## monoclinic ZrO2 in P21/c, Nb on Zr's site next to interstitial H, charge +1, spin 1/2, about C1 symmetry, nucleus: O with 1 H at 1.93 Å, 1 Nb at 2.05 Å and 2 Zr at 2.10 to 2.16 Å, 2.05 Å from the atom with the most spin
r2SCAN on HSE06 geometries results
quadrupole coupling eQVzz/h of ¹⁷O: -1.53 MHz
net spin on the atom (in its Voronoi cell): 0.031 electrons

## ordered Hf0.5Zr0.5O2 in Pc, no. 7, Si_Hf-Ta_Hf, polar orthorhombic phase, Hf and Zr in alternate (001) planes, charge 0, spin 1/2, about C1 symmetry, nucleus: O with 2 Zr at 2.08 to 2.13 Å and 1 Ta at 2.14 Å, 2.14 Å from the atom with the most spin
r2SCAN on HSE06 geometries results
remark: this charge is never the stable one
quadrupole coupling eQVzz/h of ¹⁷O: 0.96 MHz
net spin on the atom (in its Voronoi cell): 0.040 electrons

## rock-salt MgO, Ga_Mg-Li_Mg, charge +1, spin 1/2, about Cs symmetry, nucleus: O with 6 Mg at 2.08 to 2.15 Å, 2.92 Å from the atom with the most spin, mean of 2 alike
r2SCAN on HSE06 geometries results
remark: HSE06, which gave the structure, may spread the hole too far
quadrupole coupling eQVzz/h of ¹⁷O: -0.88 MHz
net spin on the atom (in its Voronoi cell): 0.046 electrons

## alpha-Al2O3 in R-3c, C on Al's site next to Zn on Al's site, charge +2, spin 1, about C1 symmetry, nucleus: O with 2 Al at 1.86 to 1.90 Å and 1 Zn at 1.96 Å, with the most spin
r2SCAN on HSE06 geometries results
quadrupole coupling eQVzz/h of ¹⁷O: -10.6 MHz
net spin on the atom (in its Voronoi cell): 0.669 electrons

## monoclinic HfO2, Sc_Hf-W_Hf, charge 0, spin 1/2, about C1 symmetry, nucleus: O with 1 W at 1.90 Å, 1 Hf at 2.10 Å and 1 Sc at 2.26 Å, 1.9 Å from the atom with the most spin
r2SCAN on HSE06 geometries results
quadrupole coupling eQVzz/h of ¹⁷O: -2.50 MHz
net spin on the atom (in its Voronoi cell): 0.032 electrons

## alpha-quartz SiO2 in P3221, Hf on Si's site next to Hf on Si's site, charge +1, spin 1/2, about C1 symmetry, nucleus: O with 1 Si at 1.61 Å and 1 Hf at 1.90 Å, 2.51 Å from the atom with the most spin
r2SCAN on HSE06 geometries results
quadrupole coupling eQVzz/h of ¹⁷O: -2.38 MHz
net spin on the atom (in its Voronoi cell): 0.062 electrons

## rutile TiO2 in P42/mnm, no. 136, point defect Os_Ti, charge 0, spin 1, about D2h symmetry, nucleus: O with 1 Os at 1.95 Å and 2 Ti at 2.00 Å, 1.95 Å from the atom with the most spin, mean of 2 alike
r2SCAN on HSE06 geometries results
quadrupole coupling eQVzz/h of ¹⁷O: -3.16 MHz
net spin on the atom (in its Voronoi cell): 0.120 electrons

## rutile SnO2 in P42/mnm, Co on Sn's site, charge +1, spin 1, about C2v symmetry, nucleus: O with 1 Co at 1.99 Å and 2 Sn at 2.28 Å, 1.99 Å from the atom with the most spin
r2SCAN on HSE06 geometries results
remark: the ground state is unsure
quadrupole coupling eQVzz/h of ¹⁷O: -6.03 MHz
net spin on the atom (in its Voronoi cell): 0.629 electrons

## rutile GeO2, Al_Ge-Ga_Ge, charge 0, spin 1, about Cs symmetry, nucleus: O with 2 Ge at 1.97 to 2.01 Å and 1 Ga at 2.06 Å, 3.0 Å from the atom with the most spin
r2SCAN on HSE06 geometries results
quadrupole coupling eQVzz/h of ¹⁷O: -4.95 MHz
net spin on the atom (in its Voronoi cell): 0.544 electrons

## HfSiO4 in I41/amd, no. 141, Ti_Hf-V_O, charge -1, spin 1/2, about Cs symmetry, nucleus: O with 1 Si at 1.61 Å, 1 Ti at 2.13 Å and 1 Hf at 2.20 Å, 2.13 Å from the atom with the most spin, mean of 2 alike
r2SCAN on HSE06 geometries results
remark: the sign means little, as η is near 1
quadrupole coupling eQVzz/h of ¹⁷O: 2.78 MHz

## tetragonal SrTiO3 in I4/mcm, no. 140, point defect Ir_Ti, charge +1, spin 1, about C1 symmetry, nucleus: O with 1 Ti at 1.94 Å, 1 Ir at 1.98 Å and 2 Sr at 2.68 to 2.69 Å, 1.98 Å from the atom with the most spin
r2SCAN on HSE06 geometries results
remark: some of the distortion may be the host's own
quadrupole coupling eQVzz/h of ¹⁷O: -5.29 MHz
net spin on the atom (in its Voronoi cell): 0.051 electrons

## cubic Y2O3, Ge_Y-Zr_Y, charge +1, spin 1/2, on the Y site with 6 O at a mean 2.28 Å and the Y site with 6 O at a mean 2.28 Å, about C1 symmetry, nucleus: O with 1 Ge at 1.84 Å and 3 Y at 2.33 to 2.44 Å, 1.84 Å from the atom with the most spin
r2SCAN on HSE06 geometries results
remark: this charge is never the stable one
quadrupole coupling eQVzz/h of ¹⁷O: -4.37 MHz
net spin on the atom (in its Voronoi cell): 0.082 electrons